DFT-HSE06 run on interstitial H near the interface of HfO2 on In-terminated InP(001), 0.5 Å into the amorphous HfO2 from interface 2, the lower cation-terminated (001) face of InP against HfO2, bonded to 1 H at charge +1, bonded to 1 Hf + 1 In at charge -1 (remark: one site in one model; one charge is only metastable; the defect moves or rebonds away from this site; a charge may be bound only by the small cell; this method missed its lab check) finished: trap energy ET − EV for the 0/-1 transition, with respect to the a-HfO2 valence band = 3.22 eV, energy from the 0/-1 transition level up to the amorphous HfO2 CBM = 2.33 eV
optB86b-vdW on r²SCAN geometries run on Ti2CN (No. 141), interstitial Be diffusion, ordered alloy (remark: not checked against measurements) finished: Em along [100] = 1.77 eV, migration barrier in all three dimensions = 1.90 eV, formation energy of the highest transition state for Be migration, referenced to bulk Be = 4.99 eV
PBEsol at r²SCAN's lattice run on CuAu-I ordered InGaAs2, H–H complex (H_i–H_i), In and Ga in alternate (001) planes (the real alloy is mostly random), charge 0, Cs symmetry, local vibrational mode: the highest of 4, mainly a stretch of H-H finished: harmonic mode frequency ω (64-site supercell, Brillouin zone sampled at one point) = 3809 cm-1
HSE06 on r²SCAN geometries run on amorphous In-Ga oxide (In:Ga = 1:5), Ga atom (bonded to 4 O; 3.39 Å from the defect) at interstitial H (charge -1; as a hydroxyl; nearest metals Ga at 2.5 Å, Ga at 2.6 Å, Ga at 2.8 Å, Ga at 3.0 Å and Ga at 3.2 Å) (remark: such values missed their lab check; a learned potential made the glass; metals trap two of the electrons, and in HSE06 such forms are almost never as stable as charge +1; includes a lasting rearrangement of the glass) finished: C_Q (e²qQ/h) of ⁷¹Ga = -16.0 MHz
PBE0-D3(BJ)//ωB97X-D3(BJ) run on intermediate in the gas-phase ligand-exchange reaction ScCl3 + In(CH3)3 → Sc(CH3)Cl2 + In(CH3)2Cl, 2S+1 = 1, both reactant-side and product-side bonds present (remark: not checked against measurements) finished: ΔH(298 K) relative to separated reactants = -131.0 kJ/mol
ωB97M-V/SMD//B3LYP-D4 run on breaking of the Zr-O bond in a cluster model of ZrO2, Zr(OH)F2-OZr(OH)3, on reaction with HF2⁻ in the aqueous phase, 3 additional explicit water molecules, 1 M etchant, pathway in which the metal first binds the incoming group (remark: this method missed its lab check; the metal has fewer neighbors than in many solids, so may react far more easily than its film; the metal may hold too few waters; ωB97M-V's barriers on metals are below measured ones; forms with a further bridge, which can be much lower, were left out) finished: activation free energy at 25 °C (largest rise from the reactants or any earlier minimum) = 45.7 kJ/mol, log10 of the Eyring rate constant per bond (s⁻¹) at 25 °C and 1 M etchant = 4.8
r²SCAN molecular dynamics run on fluorinated monoclinic HfO2(001), with 7.6 bridging F per nm², then modified (added HF: 0.9 per nm²), recoil ejection of F from the surface, single trajectory, topmost F bonded to 1 surface Hf atom and given 8.155 eV of kinetic energy along the outward normal, 1.06 nm² supercell, T = 0 K (remark: the fragment may still share charge with the slab where its flight was stopped) finished: max. F restoring force = 3.31 eV/Å, outward z-displacement of F at max. force = 0.54 Å, polar angle of the outgoing velocity as the F comes free = 17 °, lateral translational energy of F upon detachment from the surface = 0.17 eV, substrate kinetic energy as the fluorine atom escapes from the surface = 0.26 eV, max atomic displacement (slab atoms, at the time of F escape) = 0.44 Å
DFT-r2SCAN run on TaN (No. 225), free-standing (110) nanofilm (thickness 0.78 nm), number of atomic layers N = 5 (remark: this method missed its lab check on elements' work functions; magnetic here, unlike the bulk, perhaps spuriously) finished: Φ = 4.19 eV
DFT (LDA) run on TiO2:Sb (anatase, 4 Sb in place of Ti plus 1 vacant Ti site per 12 f.u.), most stable arrangement identified, P1 cell fully relaxed at 0 GPa, ideal anatase axis convention with a ≤ b (remark: the same calculation in r2SCAN+rVV10 missed its lab check) finished: soft-mode wavenumber along a = 270 cm-1, frequency of the soft mode polarized along b = 287 cm-1, ω_soft (E ∥ c) = 444 cm-1, soft-mode fraction of the ionic dielectric constant along a = 0.14, b-axis soft-mode contribution normalized to the b-axis ionic dielectric constant = 0.14, soft-mode fraction of the ionic dielectric constant along c = 0.18
r²SCAN on HSE06 geometries run on rutile TiO2 (P42/mnm), Al on Ti's site next to F on O's site, charge +1, spin 1/2, about C1 symmetry, nucleus: O with 2 Ti at 1.90 to 1.99 Å and 1 Al at 1.92 Å, 2.67 Å from the atom with the most spin (remark: the sign means little, as η is near 1) finished: quadrupolar coupling constant χ of oxygen-17 = 1.59 MHz
BEEF-vdW on rescaled rev-vdW-DF2 geometries run on I in place of one Sc atom 4.8 Å below the Sc-terminated ScSi(010) surface, axes c < a < b (remark: the same calculation in rev-vdW-DF2 missed its lab check on pure metals; run without spin, though it may be magnetic; metastable, as a structure with a displaced host atom lies lower) finished: E_f(I_Sc) vs. HI(g) − 0.5 H2(g) and solid Sc = 4.17 eV
DFT-PBEsol run on hydroxyl-covered monoclinic ZrO2(-111) with 4.5 bridged OH groups per nm², band of the bend of OH bonded to Hf and two Zr (the higher in wavenumber of 2 such; one mode per cell) at the reacting site before the step O-HfCl3* + H2O → O-HfCl2(OH)* + HCl (earlier: HfCl4 binds at O-H and loses Cl as HCl), cell area 1.3 nm² (remark: not checked against measurements) finished: infrared band strength per cell for out-of-plane polarisation = 37 km/mol